Computed values

| crystal | space group | functional | cell volume per atom [A^3/atom] |
|---|---|---|---|
| cubic Nb₄C₃N | Pm3̄m, cubic | PBEsol | 10.9 |